Simulation summary

1. wurtzite GaN with Mg on 4.17% of the cation sites and O on 4.17% of the anion sites, stress-free, one quasi-random Ga46Mg2N46O2 cell, uniform polarization reversal through the layered hexagonal structure: LDA P_s along c (ΔP/2) 133.2 μC cm⁻²
2. HfO2:(Lu,Ta) in the polar Pca2₁ phase, on 3.12% and 3.12% of cation sites respectively, σ = 0, Hf30LuTaO64 SQS (one configuration), homogeneous P reversal through Pbcm, O anions traversing the metal planes: r2SCAN (remark: not checked against measurements) polarization switching barrier 179.6 meV per formula unit, E_reversed − E_initial (dopants fixed in place) 0.2 meV per formula unit, P_s along c (ΔP/2) 69.4 μC cm⁻²
3. O vacancy in a-InGaZnO4, averaged across samples: r2SCAN (remark: a learned potential made the glass; not checked against measurements; the RPA puts such levels lower in energy) E_C − ε(+2/0) with each charge state at its lowest-energy site -0.42 eV
4. MoO2Cl2 adsorbed on Mo(110) precovered with 10.7 Si per nm², 1.12 nm² cell: optB88-vdW//rev-vdW-DF2 (remark: the same calculation in rev-vdW-DF2 missed its lab check on clean surfaces; an adsorbed state may be short-lived) adsorption energy, with more negative values meaning stronger binding -2.15 eV
5. As-doped 4H-SiC (P6₃mc, 3.0×10²¹ cm⁻³, 6.25% of Si sites substituted), periodic supercell, dopant charge state q = 0, k site next to 4 C, undoped r2SCAN cell parameters, site point group 3m, SOC not included: HSE06 on r2SCAN geometries (remark: not checked against measurements; another form is close in energy, and other methods may prefer it) height of the Fermi level above the conduction band bottom in the undoped crystal with the same free-electron density and a uniform neutralising background 0.561 eV
6. isolated neutral H–Re diatomic system, lowest-lying state found, central collision (b = 0), energy in the centre-of-mass frame: scalar-relativistic PBE0 (remark: not checked against measurements) internuclear separation at closest approach for E = 300 eV 0.3707 angstrom, internuclear separation at closest approach for E = 1000 eV 0.2231 angstrom, internuclear separation at closest approach for E = 3000 eV 0.1294 angstrom
7. N_O in amorphous In-Ga-Zn-O (In:Ga:Zn = 2:2:1), at an O site with original bond lengths of 1.82 and 1.86 Å (Ga–O) and 1.95 Å (Zn–O): r2SCAN (remark: a learned potential made the glass; not checked against measurements, and a related check on crystals missed; a single hole may be bound too weakly; one site in one model) donor ionization energy (+/0) 0.93 eV, (0/-) level's depth below the conduction band minimum -0.20 eV, (+/0) level relative to the valence band maximum 0.41 eV, acceptor ionization energy (0/-) 1.54 eV
8. amorphous multicomponent oxide with In, Ga and Zn cations in a mole ratio of 1:1:2, Ga atom (neighbours O at 1.82, 1.83, 1.85 and 1.91 Å; nearest metal Ga at 2.91 Å; 2.4 Å from the defect) at interstitial H (charge +1; as a hydroxyl; nearest metals Ga at 2.4 Å, Ga at 2.6 Å, In at 2.8 Å, Zn at 3.1 Å and In at 3.3 Å): LAK on r2SCAN geometries (remark: such values missed their lab check; a learned potential made the glass) ⁷¹Ga quadrupole coupling C_Q (eQV_zz/h) 17.4 MHz, asymmetry parameter of the nuclear quadrupole interaction 0.08
9. wurtzite ZnO, complex of N at the O position and a vacancy on the Zn sublattice, most stable configuration of each charge state: DD-r2SCAN (remark: not checked against measurements) lowest diagonal component of the elastic dipole tensor in its principal axes, for charge state +1 and a Fermi level at the valence band edge (positive if it swells the crystal) 11.4 eV, elastic dipole tensor, middle principal component, q = +1, E_F at VBM, positive if the defect expands the lattice 12.3 eV, elastic dipole tensor, max. principal value (q = +1, E_F at VBM, > 0 for expansion) 14.7 eV
10. 4-atom Ni nucleus on a substrate-free MoS2 monolayer with one S vacancy for every 16 top S sites, lowest-lying isomer found, unreacted with the support: r2SCAN+rVV10 (remark: this method missed its lab check; each separated part has a vacancy of its own) binding energy per atom relative to isolated adatoms (positive = bound) -0.50 eV, reaction energy for cluster(N) → cluster(N−1) + isolated adatom, all adsorbed -0.87 eV, reaction energy for dissociation into adsorbed fragments of 2 and 2 atoms 0.14 eV
11. gallium zinc oxide (amorphous, 2 Ga per 1 Zn), Ga atom (neighbours O at 1.83, 1.91, 1.92, 1.99 and 2.16 Å; nearest metal Ga at 2.84 Å; 4.91 Å from the defect) at an O vacancy (charge +1; the missing O was bonded to 2 Ga and 1 Zn; nearest metals Ga at 1.4 Å, Ga at 1.8 Å, Zn at 2.6 Å, Ga at 3.5 Å and Zn at 3.6 Å): HSE06 on r2SCAN geometries (remark: not checked against measurements; a learned potential made the glass; this method's Ga and In couplings were 30 to 70% too small in two measured radicals; the isotropic part lacks core polarization; this form is never the stable one in HSE06) Fermi contact term of the ⁶⁹Ga nucleus 12.2 MHz, smallest-magnitude principal component of the ⁶⁹Ga HFC tensor 11.2 MHz, principal ⁶⁹Ga hyperfine coupling constant of intermediate magnitude 11.5 MHz, ⁶⁹Ga hyperfine coupling A_zz (largest-magnitude principal value) 14.0 MHz
12. clean Pt(111), one impact of a neutral 14.3 eV Xe atom, polar angle of incidence 45°, impact parameters of 0.70 Å and 1.57 Å with respect to two first-layer Pt atoms, surface temperature 0 K, evaluated when the force on the projectile peaks: RPBE on r2SCAN geometries (remark: not checked against measurements; one trajectory, not a mean) PE vs. resting slab + distant projectile 8.44 eV
13. t-ZrO2 (112) slab in vacuum (P42/nmc, 8 cation layers), Miller indices referred to a 3.6 × 3.6 × 5.2 Å cell, 4 H2O adsorbed per 37 Å² surface cell on each side: r2SCAN+rVV10 (remark: not checked against measurements; it may have no barrier to the lower form; only metastable) surface stress σ_s parallel to the 5.08 Å side of the cell (+ tensile, − compressive) 1.38 N/m, surface stress component perpendicular to the 5.08 Å axis (positive in tension) 0.84 N/m, shear surface stress abs(f_12) (axis 1 along the 5.08 Å lattice vector) 0.00 N/m
14. aqueous-phase Si–H scission of Si(OH)F2-H by the OH⁻ ion, 1 M etchant, 3 more waters treated explicitly, associative channel: PBE0-D3(BJ)/SMD//B3LYP-D4 (remark: this method missed its lab check) G_rel of the reactant complex (RC) at 25 °C, with the infinitely separated reactants set to zero -35.4 kJ/mol, Gibbs free energy of the first transition state (Si-O bond formation and 2 H transfers) relative to the separated reactants at 25 °C 17.1 kJ/mol, ΔG for forming the first intermediate, an adduct, from the separate reactants at 25 °C -48.6 kJ/mol, ΔG of TS2 vs. separated reactants (Si–H cleavage, 25 °C) 14.5 kJ/mol, G_rel of intermediate 2 after bond scission and attachment of a new group to the center (25 °C, reference: separated reactants) -3.7 kJ/mol, relative free energy of TS3 (2 H transfers, 25 °C, isolated reactants = 0) 1.6 kJ/mol
15. hafnium at an interstitial site near the junction of monoclinic-phase HfO2(001) and amorphous SiO2, 1.1 Å into the amorphous SiO2 from interface 2, bonded to 5 O at charge +4, bonded to 6 O at charge -2, Fermi level at the VBM of monoclinic HfO2, against hcp Hf: HISS (remark: one site in one model; includes a wider rearrangement of the stack; the defect moves or rebonds away from this site; not converged with the cell's size; a hybrid's energy for a metal is a doubtful reference; not checked against measurements) E_f (q = +4) -17.30 eV
16. formation of NH⁻ and neutral NH by electron attachment to gas-phase N2H2, parent molecule: diazene: CCSD(T)//ωB97X-D3(BJ) (remark: not checked against measurements) reaction threshold energy from thermochemistry at 0 K 4.86 eV
17. Al-terminated θ-CuAl2(100) under a thin melt-quenched Al2O3 layer, overlayer: 52 atoms/nm², samples averaged: 2, as-cut height of top layer over next (Al) layer: 1.09 Å, surface cell: 115 Å²: r2SCAN (remark: a learned potential made the layer; the bare face reconstructs in this cell) mean adsorbate–surface bond length d(Al–Al) 2.77 angstrom, mean interatomic distance of bonded Al–O pairs linking added atoms and substrate 1.83 angstrom
18. Cl_O in amorphous In-Ga-Zn-O (In:Ga:Zn = 4:2:3), first coordination shell of the O site before defect formation: Ga 1.82 Å, Zn 1.97 Å, Zn 2.02 Å, In 2.26 Å: DD-PBE0 (remark: a learned potential made the glass; not checked against measurements; one site in one model; includes a lasting rearrangement of the glass) O vacancy filling energy relative to ½Cl2 (q = 0 empty, q = +1 filled, E_F at the CBM, negative if exothermic) -1.42 eV, O vacancy filling energy relative to ½Cl2 (q = +2 empty, q = +1 filled, E_F at the CBM, negative if exothermic) -1.65 eV
19. reaction SiC* → C* + Si* on Si-terminated NbSi2(10-12): RPBE//rev-vdW-DF2 (remark: not checked against measurements) reaction energy for separately adsorbed reactants and products 0.85 eV
20. amorphous multicomponent oxide with In, Ga and Zn cations in a mole ratio of 1:2:1, O atom (bonded to 2 Ga and 1 Zn; 2.87 Å from the defect) at an O vacancy holding one H (charge +1; as H on metal; the missing O was bonded to 1 Ga and 3 Zn; nearest metals Zn at 1.7 Å, Zn at 1.9 Å, Zn at 2.1 Å, Ga at 2.7 Å and In at 3.5 Å): LAK on r2SCAN geometries (remark: such values missed their lab check; a learned potential made the glass) electric quadrupole coupling constant C_Q of the O-17 nucleus 4.90 MHz
21. I atom loss from the rearranged gas-phase WI6⁺ ion to give WI5⁺: ωB97M-V//ωB97X-D3(BJ) (remark: not checked against measurements; far from the other functionals; a ground state's spin is unsure) fragmentation energy at 0 K 1.35 eV
22. In-Y co-doped wurtzite AlN with 4.17% In and 4.17% Y on the cation sites, zero pressure, one Al44In2Y2N48 SQS: HSE06 (remark: the same calculation in r2SCAN+rVV10 missed its lab check) ε_∞,⊥ 4.33, ε_∞ parallel to c 4.49
23. hydroxylated m-HfO2(-111) with terminal and bridging OH coverages of 2.3 and 2.3 nm⁻², O atom (in C8H13HfO; bonded to C and Hf, and to Hf of the surface) of the adsorbed product of the step O-H* + Hf(MeCp)2Me(OMe) → O-Hf(MeCp)Me(OMe)* + MeCpH, surface coverage 0.76 nm⁻²: r2SCAN+rVV10 (remark: the product may have lower forms) r(O-C) 1.43 angstrom, r(O-Hf) 2.10 angstrom, r(O_ads–Hf_surf) 2.17 angstrom, height h above the top non-H atom of the adsorbate-free slab 0.5 angstrom
24. the gas-phase dissociation GeMe3I → GeMe2I + CH3: r2SCAN-D4//ωB97X-D3(BJ) (remark: not checked against measurements) dissociation energy at 0 K 3.05 eV
25. isolated neutral H–Rb diatomic system, pair potential normalized to the Coulomb repulsion of the bare nuclei, lowest electronic state obtained: scalar-relativistic r2SCAN (remark: not checked against measurements) screening function φ(0.25 Å) 0.228, screening function φ(0.3 Å) 0.185, screening function φ(0.35 Å) 0.155, screening function φ(0.4 Å) 0.132, screening function φ(0.45 Å) 0.113, screening function φ(0.5 Å) 0.0972
26. wurtzite AlN with Y replacing Al at the 180° domain wall on (21-30), inversion domain boundary (IDB*) stepping via migration of its kinks, kink spacing 2½ cells, -2% biaxial strain normal to the polar axis, q = 0, 81 Å² of wall per defect: r2SCAN+rVV10 (remark: not checked against measurements) absolute energy difference between the two domains 0.000 eV
27. TiN(111), with a full layer of O in the places of the next N, and H on one O in three, carrying the product of O-H* + RuO4 → O* and (RuO4·H)*, reaction RuO3(OH)* + H2 → RuHO3* + H2O, lateral cell area: 0.93 nm²: r2SCAN+rVV10 (remark: not checked against measurements; a higher saddle may lie on the way; the reference surface relaxed to a lower form) saddle-point energy relative to the isolated reactants 0.01 eV
28. hexagonal close-packed Ru, complex of substitutional Al and a lattice vacancy, in the energetically most favorable arrangement on its migration route: RPBE (remark: a rival form or path lies close; the same calculation in PBEsol missed its lab check) lowest principal elastic dipole moment (positive sign: defect expands the lattice) -7.1 eV, intermediate eigenvalue of the elastic dipole tensor (positive for lattice expansion) -6.9 eV, largest principal value of the elastic dipole tensor (positive for lattice expansion) -2.9 eV
29. the gas-phase dissociative electron attachment e⁻ + Al(C5Me5)Me2 → Al(C5Me5)Me⁻ (rearranged) + CH3: r2SCAN-D4//ωB97X-D3(BJ) (remark: not checked against measurements) reaction threshold energy from thermochemistry at 0 K 2.35 eV
30. YSi (Cmcm), off-stoichiometric, +0.2 at.% Y: PBEsol + transition-state theory with r2SCAN vibrations (remark: the same calculation in r2SCAN missed its lab check on diffusion in compounds; a lower path may exist) Arrhenius activation energy of the b-axis net-transport diffusion coefficient (not the tracer one) of Si at 300 °C 4.19 eV, lg D of Si parallel to b at 100 °C, mass-transport diffusivity rather than tracer diffusivity, D in cm² s⁻¹ -57.6, lg D of Si parallel to b at 300 °C, mass-transport diffusivity rather than tracer diffusivity, D in cm² s⁻¹ -37.9, lg D of Si parallel to b at 400 °C, mass-transport diffusivity rather than tracer diffusivity, D in cm² s⁻¹ -32.4
31. sphalerite-structure Al0.67Sc0.33N:Lu (2.08 at.% of cations), zero pressure, one Al31Sc16LuN48 SQS: r2SCAN+rVV10 volume per cation 23.49 Å³
32. SiF* on Ir(111), simulation cell of 1.03 nm² in the surface plane: rev-vdW-DF2 average formation energy ΔE_form per adsorbed species at 1.0 adsorbates/nm², with gaseous HF, SiH4 and H2 as references -3.32 eV, average formation energy ΔE_form per adsorbed species at 3.9 adsorbates/nm², with gaseous HF, SiH4 and H2 as references -3.23 eV, average formation energy ΔE_form per adsorbed species at 5.8 adsorbates/nm², with gaseous HF, SiH4 and H2 as references -3.15 eV, average formation energy ΔE_form per adsorbed species at 7.8 adsorbates/nm², with gaseous HF, SiH4 and H2 as references -3.00 eV, average formation energy ΔE_form per adsorbed species at 9.7 adsorbates/nm², with gaseous HF, SiH4 and H2 as references -2.80 eV, average formation energy ΔE_form per adsorbed species at 10.7 adsorbates/nm², with gaseous HF, SiH4 and H2 as references -2.63 eV